Calculated properties

## CuGe₄Se₃Te₂ in R3m
DFT (PBEsol) results
crystallographic density D_x: 6.474 g/cm3
mean nearest-neighbor separation: 2.750 Å
unit cell dimension a: 3.945 Å
lattice parameter c: 48.32 Å
mean distance between the copper site and the 3 closest atoms: 2.583 Å

## AgCu₅I₆ in Pm
DFT (PBE) results
average electron effective mass: 0.15 m₀